First-principles data

Crystal  Space group  Functional  Remark  Result
CuScSnTe3  P2_1/m  HSE06  -  computed least direct gap 1.38 eV; computed band gap with spin-orbit coupling 0.79 eV; computed least direct gap with spin-orbit coupling 1.30 eV
Pr2Fe2O3Se2  I4/mmm  r2SCAN  4f levels left out  computed band gap 0.63 eV
V3Co  Pm-3n  r2SCAN  metallic, and in good metals electrons carry most of the heat  electronic thermal conductivity by Wiedemann Franz at 300 K 31 W/(m K); bulk over shear modulus 1.90; longitudinal sound speed 7.37 km/s; transverse sound speed 4.10 km/s; mean sound speed 4.56 km/s; Debye temperature 589 K; minimum lattice thermal conductivity 1.6 W/(m K)
RuSe2  Pnnm  r2SCAN  -  nearest neighbours (Ru–Se) 2.46 Å